At the r2SCAN+U level, Sr2Cu(PO4)2 in C2/m shows a closest P–O contact distance of 1.52 Å, a closest Cu–O contact distance of 1.94 Å and a closest Sr–O contact distance of 2.47 Å.
According to r²SCAN, Mo3RhN in Pm-3m has a closest Mo–N contact distance of 2.03 Å and a closest Mo–Rh contact distance of 2.87 Å.
At the r2SCAN+rVV10 level, Ba2Ca2BiSbS in I4mm shows a closest Ca–S contact distance of 2.62 Å, a closest Ba–S contact distance of 3.13 Å, a closest Ca–Sb contact distance of 3.45 Å and a closest Ca–Bi contact distance of 3.51 Å.
According to r²SCAN, CaCuGe3 in C2/m has a closest Cu–Ge contact distance of 2.35 Å and a closest Ca–Ge contact distance of 3.10 Å.
At the r²SCAN level, Hf3Ni3Bi4 in I-43d shows a closest Ni–Bi contact distance of 2.59 Å and a closest Hf–Ni contact distance of 2.84 Å.
At the r²SCAN level, NaTlZrF6 in P-31c shows a closest Zr–F contact distance of 2.02 Å, a closest Na–F contact distance of 2.30 Å and a closest Tl–F contact distance of 2.81 Å.
According to r2SCAN+rVV10, Si5H8Cl4 in I-4 has a closest Si–H contact distance of 1.48 Å, a closest Si–Cl contact distance of 2.09 Å and a distance between nearest silicon atoms of 2.35 Å.
According to r²SCAN, CsCO2F in P2_1/m has a closest C–O contact distance of 1.22 Å, a closest C–F contact distance of 1.48 Å and a closest Cs–O contact distance of 3.08 Å.
According to r²SCAN, SrCu6Sn6 in Immm has a closest Cu–Sn contact distance of 2.76 Å, a distance between nearest tin atoms of 2.87 Å and a closest Sr–Sn contact distance of 3.08 Å.
At the r2SCAN+rVV10 level, K2Cu2HfTe4 in C2/m shows a closest Cu–Te contact distance of 2.63 Å, a closest Hf–Te contact distance of 2.90 Å and a closest K–Te contact distance of 3.43 Å.
At the r2SCAN+rVV10 level, Rb3BAsP in Cc shows a closest B–P contact distance of 1.76 Å, a closest B–As contact distance of 1.88 Å and a closest Rb–B contact distance of 3.21 Å.
According to r²SCAN, CoNiB2 in Amm2 has a distance between nearest boron atoms of 1.80 Å, a closest Ni–B contact distance of 2.05 Å and a closest Co–B contact distance of 2.08 Å.